Calculated properties

Crystal & Symmetry & Case & Functional & Electron affinity [eV] \\
\hline
GeAs$_{4}$Se$_{7}$ & No. 164 & (0001)-oriented surface, Se-terminated, with As, Se and Ge beneath, from the bulk band edges & r2SCAN+rVV10 & 4.65 \\